DFT results

single Ir adatom on Ir(111) with 25% of the surface-layer atoms replaced by Bi by r2SCAN+rVV10 (remark: the adatom is metastable, as it's lower once it enters or rearranges the surface; the added element's arrangement is assumed) -> distance to the nearest Ir atom (at its lowest site) 2.49 Å, height above the clean surface's outermost atom (at its lowest site) 0.83 Å, Bader charge (at its lowest site) -0.30 e, magnitude of its Hirshfeld spin moment (at its lowest site) 0.40 μB